Relaxed structures from a DFT study of the ligand transfer Cl* + Hacac → acac* + HCl, which hands acac to the added Co atom (originally bonded to 4 Cl) on CoCl2(10-14) with one added CoCl2 unit

They can include metastable forms and reference structures, such as a clean host or a free molecule. Learned potentials proposed many of the starting structures, and made any amorphous part.

A slab (C5Cl50Co25H8O2, net moment 75 μB), relaxed in r2SCAN+rVV10 with the first 18 atoms held:
90
Lattice="12.6963 0 0 4.9352 11.6979 0 0 0 27.5" pbc="T T F"
Cl 12.586 0.162 6.004
Cl 2.826 2.115 6
Cl 5.766 4.064 6.002
Cl 8.706 6.013 6.003
Cl 11.646 7.96 6.004
Cl 14.584 9.909 6.005
Cl 7.898 0.851 6.411
Cl 10.836 2.801 6.411
Cl 13.774 4.753 6.413
Cl 4.016 6.702 6.414
Cl 6.955 8.65 6.414
Cl 9.894 10.598 6.411
Co 10.335 0.365 6.519
Co 13.272 2.317 6.518
Co 3.514 4.268 6.518
Co 6.454 6.216 6.52
Co 9.395 8.165 6.52
Co 12.332 10.114 6.519
Co 7.794 1.011 8.821
Co 10.731 2.953 8.823
Co 13.668 4.91 8.821
Co 3.911 6.861 8.832
Co 6.845 8.813 8.827
Co 9.788 10.765 8.818
Cl 10.198 0.57 8.859
Cl 5.412 1.417 8.872
Cl 13.134 2.523 8.857
Cl 8.348 3.364 8.871
Cl 3.373 4.478 8.854
Cl 11.284 5.311 8.875
Cl 6.312 6.428 8.855
Cl 14.225 7.27 8.889
Cl 9.252 8.381 8.852
Cl 4.46 9.214 8.902
Cl 12.198 10.325 8.855
Cl 7.395 11.168 8.878
Cl 9.738 10.852 11.246
Cl 7.732 1.11 11.262
Co 5.354 1.512 11.321
Cl 2.981 1.949 11.339
Cl 10.661 3.05 11.258
Co 8.285 3.461 11.315
Cl 5.891 3.898 11.321
Cl 13.601 4.996 11.261
Co 11.218 5.388 11.316
Cl 8.82 5.847 11.317
Cl 3.848 6.933 11.28
Co 14.152 7.34 11.324
Cl 11.741 7.777 11.32
Cl 6.807 8.892 11.264
Co 4.418 9.301 11.342
Co 7.342 11.274 11.305
Cl 14.717 9.683 11.458
Cl 4.95 11.648 11.453
Co 2.819 2.117 13.717
Cl 8.201 3.593 13.734
Co 5.762 4.072 13.667
Cl 11.113 5.52 13.737
Co 8.695 6.007 13.661
Co 11.613 7.95 13.656
Cl 7.393 11.34 13.707
Cl 5.285 1.654 13.751
Cl 13.19 2.358 13.834
Cl 13.977 7.39 13.771
Cl 4.389 9.345 13.783
Co 0.028 0.037 13.948
Co 14.711 9.669 13.9
Cl 12.241 10.258 13.917
Cl 10.245 0.412 13.97
Cl 3.523 4.294 14.185
Cl 6.46 6.23 14.216
Cl 9.405 8.161 14.248
Co 13.512 11.539 15.503
O 0.419 0.051 15.936
H 1.431 1.415 15.921
O 2.343 1.762 16.127
H 5.929 8.948 16.217
Cl 14.559 9.694 16.289
H 4.961 1.242 16.578
Cl 7.678 1.354 16.727
C 6.009 10.988 16.722
H 4.438 9.565 16.923
C 2.915 0.896 16.96
C 5.523 9.61 16.991
C 7.224 11.423 17.31
C 4.257 1.295 17.415
H 4.249 2.335 17.748
H 5.872 9.245 17.956
H 7.73 10.762 17.998
H 4.626 0.648 18.205

A slab (C5Cl50Co25H8O2, net moment 75 μB), relaxed in r2SCAN+rVV10 with the first 18 atoms held:
90
Lattice="12.6963 0 0 4.9352 11.6979 0 0 0 27.5" pbc="T T F"
Cl 12.586 0.162 6.004
Cl 2.826 2.115 6
Cl 5.766 4.064 6.002
Cl 8.706 6.013 6.003
Cl 11.646 7.96 6.004
Cl 14.584 9.909 6.005
Cl 7.898 0.851 6.411
Cl 10.836 2.801 6.411
Cl 13.774 4.753 6.413
Cl 4.016 6.702 6.414
Cl 6.955 8.65 6.414
Cl 9.894 10.598 6.411
Co 10.335 0.365 6.519
Co 13.272 2.317 6.518
Co 3.514 4.268 6.518
Co 6.454 6.216 6.52
Co 9.395 8.165 6.52
Co 12.332 10.114 6.519
Co 7.8 1.003 8.822
Co 10.731 2.956 8.821
Co 13.668 4.92 8.826
Co 3.907 6.869 8.842
Co 6.838 8.814 8.825
Co 9.795 10.754 8.816
Cl 10.199 0.569 8.858
Cl 5.421 1.408 8.865
Cl 13.134 2.53 8.853
Cl 8.35 3.357 8.874
Cl 3.375 4.487 8.855
Cl 11.286 5.307 8.875
Cl 6.307 6.433 8.858
Cl 14.23 7.272 8.911
Cl 9.247 8.376 8.853
Cl 4.451 9.218 8.905
Cl 12.2 10.319 8.856
Cl 7.405 11.163 8.851
Cl 0.022 0.006 11.318
Cl 7.736 1.101 11.267
Co 5.364 1.497 11.31
Cl 2.975 1.952 11.251
Cl 10.662 3.045 11.265
Co 8.282 3.452 11.32
Cl 5.882 3.885 11.306
Cl 13.605 4.992 11.27
Co 11.218 5.388 11.322
Cl 8.809 5.827 11.302
Cl 3.853 6.961 11.302
Cl 11.742 7.757 11.289
Cl 6.79 8.918 11.266
Cl 9.73 10.85 11.253
Co 7.351 11.27 11.276
Co 14.156 7.346 11.371
Co 4.396 9.327 11.353
Cl 14.701 9.703 11.491
Co 2.86 2.182 13.579
Co 5.779 4.103 13.646
Co 8.687 6.028 13.642
Co 11.616 7.991 13.617
Co 12.633 0.205 13.682
Cl 5.261 1.655 13.736
Cl 8.18 3.593 13.746
Cl 11.092 5.526 13.737
Cl 7.302 11.453 13.69
Cl 13.991 7.397 13.793
Cl 4.391 9.516 13.776
Cl 10.294 0.532 13.967
Cl 13.285 2.418 13.984
Co 14.594 9.775 13.965
Cl 12.255 10.156 14.015
Cl 3.53 4.307 14.183
Cl 6.446 6.254 14.169
Cl 9.368 8.184 14.168
H 9.217 10.464 16.035
O 12.488 0.136 16.34
Co 10.493 0.219 16.271
Cl 14.822 9.742 16.318
H 5.671 10.349 16.334
O 6.576 9.984 16.476
H 12.2 2.726 16.64
C 0.628 0.94 16.907
C 7.359 10.96 16.868
C 8.775 10.569 17.033
C 1.962 0.548 17.098
C 12.846 2.261 17.385
H 2.66 1.272 17.494
Cl 9.425 1.612 17.511
H 8.845 9.592 17.509
H 13.673 2.923 17.632
H 9.341 11.312 17.588
H 12.227 2.107 18.275

A slab (C5Cl49Co25H7O2, net moment 75 μB), relaxed in r2SCAN+rVV10 with the first 18 atoms held:
88
Lattice="12.6963 0 0 4.9352 11.6979 0 0 0 27.5" pbc="T T F"
Cl 12.586 0.162 6.004
Cl 2.826 2.115 6
Cl 5.766 4.064 6.002
Cl 8.706 6.013 6.003
Cl 11.646 7.96 6.004
Cl 14.584 9.909 6.005
Cl 7.898 0.851 6.411
Cl 10.836 2.801 6.411
Cl 13.774 4.753 6.413
Cl 4.016 6.702 6.414
Cl 6.955 8.65 6.414
Cl 9.894 10.598 6.411
Co 10.335 0.365 6.519
Co 13.272 2.317 6.518
Co 3.514 4.268 6.518
Co 6.454 6.216 6.52
Co 9.395 8.165 6.52
Co 12.332 10.114 6.519
Co 7.796 0.998 8.818
Co 10.731 2.961 8.814
Co 13.668 4.926 8.833
Co 3.896 6.873 8.84
Co 6.847 8.807 8.825
Co 9.796 10.751 8.819
Cl 10.197 0.569 8.855
Cl 5.414 1.405 8.863
Cl 13.135 2.538 8.852
Cl 8.345 3.351 8.859
Cl 3.37 4.491 8.856
Cl 11.29 5.323 8.873
Cl 6.302 6.43 8.855
Cl 14.213 7.281 8.925
Cl 9.258 8.371 8.855
Cl 4.458 9.212 8.902
Cl 12.2 10.313 8.859
Cl 7.415 11.154 8.866
Cl 10.663 3.043 11.245
Cl 8.8 5.815 11.248
Cl 7.726 1.098 11.261
Co 5.35 1.504 11.306
Cl 2.958 1.947 11.283
Co 8.283 3.437 11.3
Cl 5.878 3.883 11.283
Cl 13.602 5.007 11.281
Co 11.213 5.402 11.306
Cl 3.844 6.959 11.3
Cl 6.803 8.9 11.267
Cl 9.74 10.852 11.263
Co 7.368 11.252 11.31
Cl 4.984 11.696 11.264
Co 14.144 7.376 11.384
Co 4.419 9.312 11.354
Cl 11.742 7.763 11.451
Cl 14.729 9.725 11.47
Co 12.55 0.219 13.584
Co 2.788 2.135 13.617
Co 5.697 4.072 13.615
Co 8.59 6.002 13.562
Cl 5.248 1.659 13.735
Cl 8.148 3.596 13.727
Cl 11.053 5.428 13.708
Cl 7.279 11.43 13.724
Cl 14.051 7.473 13.813
Cl 4.437 9.505 13.781
Cl 10.302 0.479 13.929
Co 11.619 7.782 13.898
Co 14.713 9.872 13.926
Cl 12.21 10.223 13.948
Cl 6.365 6.221 14.15
Cl 9.282 8.13 14.077
Cl 13.248 2.346 14.172
Cl 3.458 4.281 14.16
O 11.716 7.916 16.049
Co 12.508 9.689 16.14
H 9.713 5.938 16.221
Cl 14.722 9.795 16.328
H 11.358 5.437 16.584
C 10.532 6.052 16.938
C 10.934 7.488 16.997
O 11.437 10.398 17.527
H 10.183 5.7 17.906
C 10.455 8.285 18.029
C 10.664 9.665 18.223
H 9.805 7.796 18.74
H 9.238 11.09 18.861
C 9.925 10.373 19.316
H 9.361 9.693 19.949
H 10.632 10.946 19.916

A slab (C5Cl50Co25H8O2, net moment 75 μB), relaxed in r2SCAN+rVV10 with the first 18 atoms held:
90
Lattice="12.6963 0 0 4.9352 11.6979 0 0 0 27.5" pbc="T T F"
Cl 12.586 0.162 6.004
Cl 2.826 2.115 6
Cl 5.766 4.064 6.002
Cl 8.706 6.013 6.003
Cl 11.646 7.96 6.004
Cl 14.584 9.909 6.005
Cl 7.898 0.851 6.411
Cl 10.836 2.801 6.411
Cl 13.774 4.753 6.413
Cl 4.016 6.702 6.414
Cl 6.955 8.65 6.414
Cl 9.894 10.598 6.411
Co 10.335 0.365 6.519
Co 13.272 2.317 6.518
Co 3.514 4.268 6.518
Co 6.454 6.216 6.52
Co 9.395 8.165 6.52
Co 12.332 10.114 6.519
Co 7.794 1.011 8.817
Co 10.731 2.954 8.821
Co 13.667 4.91 8.819
Co 3.911 6.862 8.831
Co 6.847 8.814 8.833
Co 9.784 10.764 8.819
Cl 10.199 0.57 8.859
Cl 5.412 1.415 8.863
Cl 13.134 2.523 8.856
Cl 8.349 3.365 8.869
Cl 3.374 4.48 8.852
Cl 11.283 5.31 8.873
Cl 6.313 6.433 8.856
Cl 14.222 7.265 8.881
Cl 9.252 8.38 8.854
Cl 4.462 9.218 8.905
Cl 12.194 10.325 8.855
Cl 7.395 11.162 8.892
Cl 7.731 1.113 11.252
Co 5.357 1.517 11.309
Cl 2.968 1.95 11.278
Cl 10.664 3.049 11.26
Co 8.285 3.463 11.313
Cl 5.894 3.907 11.313
Cl 13.6 4.994 11.261
Co 11.217 5.389 11.316
Cl 8.819 5.846 11.314
Cl 3.843 6.933 11.273
Co 14.149 7.34 11.317
Cl 11.735 7.774 11.309
Cl 6.801 8.902 11.281
Co 4.406 9.304 11.34
Cl 9.735 10.855 11.254
Co 7.355 11.266 11.344
Cl 14.704 9.684 11.423
Cl 4.967 11.668 11.467
Co 2.818 2.168 13.61
Co 11.603 7.95 13.648
Cl 5.278 1.665 13.715
Cl 8.206 3.59 13.732
Co 5.776 4.065 13.668
Cl 11.111 5.521 13.737
Co 8.69 6.009 13.66
Cl 13.973 7.404 13.759
Cl 4.359 9.358 13.755
Cl 7.384 11.432 13.769
Co 12.702 0.082 13.906
Cl 10.175 0.432 13.893
Co 14.689 9.692 13.866
Cl 12.225 10.251 13.902
Cl 13.26 2.385 14.013
Cl 3.525 4.297 14.18
Cl 6.458 6.225 14.214
Cl 9.393 8.163 14.231
Co 13.476 11.557 15.484
O 12.638 0.017 15.89
H 6.682 9.89 16.148
Cl 14.604 9.742 16.258
H 11.623 1.2 16.432
H 5.232 8.952 16.485
Cl 7.511 1.259 16.737
C 5.864 9.764 16.856
C 5.04 11.003 16.933
O 11.06 1.528 17.182
H 6.245 9.478 17.834
C 17.102 11.374 18.138
C 11.286 0.736 18.205
H 4.548 10.76 19.014
H 9.423 0.964 19.141
C 10.481 1.068 19.401
H 10.636 2.114 19.673
H 10.722 0.423 20.241

A slab (C5Cl50Co25H8O2, net moment 75 μB), relaxed in r2SCAN+rVV10 with the first 18 atoms held:
90
Lattice="12.6963 0 0 4.9352 11.6979 0 0 0 27.5" pbc="T T F"
Cl 12.586 0.162 6.004
Cl 2.826 2.115 6
Cl 5.766 4.064 6.002
Cl 8.706 6.013 6.003
Cl 11.646 7.96 6.004
Cl 14.584 9.909 6.005
Cl 7.898 0.851 6.411
Cl 10.836 2.801 6.411
Cl 13.774 4.753 6.413
Cl 4.016 6.702 6.414
Cl 6.955 8.65 6.414
Cl 9.894 10.598 6.411
Co 10.335 0.365 6.519
Co 13.272 2.317 6.518
Co 3.514 4.268 6.518
Co 6.454 6.216 6.52
Co 9.395 8.165 6.52
Co 12.332 10.114 6.519
Co 7.794 1.002 8.822
Co 10.733 2.952 8.816
Co 13.671 4.923 8.823
Cl 11.284 5.313 8.848
Co 3.906 6.868 8.842
Co 6.839 8.815 8.826
Co 9.791 10.759 8.82
Cl 10.197 0.567 8.857
Cl 5.412 1.411 8.875
Cl 13.137 2.534 8.852
Cl 8.347 3.35 8.866
Cl 3.374 4.486 8.857
Cl 6.306 6.431 8.857
Cl 14.229 7.279 8.903
Cl 9.249 8.378 8.853
Cl 4.455 9.212 8.912
Cl 12.197 10.321 8.857
Cl 7.41 11.161 8.876
Cl 7.73 1.098 11.267
Co 5.352 1.51 11.324
Cl 2.958 1.948 11.305
Cl 10.67 3.05 11.251
Co 8.287 3.437 11.311
Cl 5.886 3.889 11.311
Cl 13.594 5.009 11.264
Co 11.208 5.405 11.269
Cl 8.795 5.814 11.25
Cl 3.841 6.954 11.305
Cl 11.74 7.781 11.293
Cl 6.797 8.901 11.271
Cl 9.736 10.857 11.264
Co 7.361 11.254 11.324
Cl 4.975 11.693 11.291
Co 14.15 7.372 11.354
Co 4.414 9.311 11.373
Cl 14.727 9.722 11.49
Co 12.564 0.202 13.619
Co 2.819 2.137 13.647
Co 8.636 6.009 13.58
Co 11.581 7.949 13.644
Cl 5.263 1.656 13.749
Cl 8.189 3.592 13.735
Co 5.728 4.064 13.653
Cl 11.064 5.532 13.678
Cl 7.282 11.423 13.738
Cl 13.96 7.455 13.775
Cl 4.426 9.482 13.797
Cl 10.32 0.458 14.008
Cl 9.294 8.2 13.969
Co 14.693 9.854 13.967
Cl 12.184 10.217 13.963
Cl 13.265 2.345 14.176
Cl 3.485 4.29 14.172
Cl 6.42 6.213 14.196
H 11.185 3.406 15.994
Cl 14.62 9.648 16.318
Co 12.375 9.923 16.277
H 12.631 6.617 16.406
O 11.671 8.068 16.409
O 12.602 5.638 16.526
H 9.448 9.413 16.64
C 11.38 5.303 16.866
C 10.569 7.622 16.91
C 11.166 3.847 16.997
C 10.379 6.239 17.072
C 9.529 8.587 17.346
H 9.418 5.887 17.418
H 10.213 3.616 17.465
H 8.563 8.103 17.474
Cl 11.496 11.484 17.465
H 11.987 3.393 17.552
H 9.841 9.024 18.3
